{"compound": "TiSiSe", "space_group": "P4/nmm", "method": "r2SCAN+rVV10", "bulk modulus [GPa]": 94}
{"compound": "RbKBa4SbAsO2", "space_group": "Pmma", "method": "r2SCAN+rVV10", "magnetic moment per atom [μB/atom]": 0.00}
{"compound": "ScTi2N2", "space_group": "Immm", "method": "r²SCAN", "elastic shear modulus [GPa]": 133, "E [GPa]": 321}
{"compound": "La23MoO24(O2)12", "space_group": "Pm", "method": "r²SCAN", "magnetic moment per atom [μB/atom]": 0.04}
{"compound": "SrZr3N4", "space_group": "C2/m", "method": "r²SCAN", "mean atomic volume [Å³/atom]": 13.2}
{"compound": "La2Hf2O7", "space_group": "P21", "method": "HSE", "ΔH_f [eV atom⁻¹]": -3.64}
{"compound": "ZrTi3Si2", "space_group": "Fmm2", "method": "r²SCAN", "average energy of a set of vacancies [eV]": 2.88}
{"compound": "ZrBr2", "space_group": "P63/mmc", "method": "HSE06+D3", "theoretical smallest direct gap [eV]": 1.90, "theoretical band gap in the presence of spin-orbit coupling [eV]": 1.00, "density [g cm⁻³]": 5.94, "ΔE vs. competing phases [meV/atom]": -88, "measured": "ZrBr2 (phase not stated): density 5 g/cm³"}
{"compound": "Fe9Co17Al6", "space_group": "Fm-3m", "method": "r²SCAN", "mean atomic volume [Å³/atom]": 11.4}
{"compound": "Nb2MoO6(SO4)2", "space_group": "P-1", "method": "r2SCAN+rVV10", "magnetic moment per atom [μB/atom]": 0.00}
{"compound": "RbAuTi2Nb2O10", "space_group": "P21/m", "method": "HSE", "theoretical smallest direct gap [eV]": 3.69}
{"compound": "alpha-GeSe", "space_group": "Pnma", "method": "an optimally tuned hybrid (PBE-based, with a spin-orbit correction)", "theoretical difference between the minimum direct gap and the fundamental gap with the optimally tuned hybrid functional [eV]": 0.36}
{"compound": "Ni15VSi8O32", "space_group": "Cm", "method": "r2SCAN+U", "magnetic moment per atom [μB/atom]": 0.27}
{"compound": "Cu2Al3", "space_group": "P-3m1", "system": "(11-20)-oriented surface", "method": "r²SCAN", "surface formation energy [J/m²]": 1.08}
{"compound": "PbY2O5", "space_group": "Pnma", "method": "r²SCAN", "magnetic moment per atom [μB/atom]": 0.00}
{"compound": "MnV3O7", "space_group": "Pnma", "method": "r2SCAN+U", "mean atomic volume [Å³/atom]": 12.3}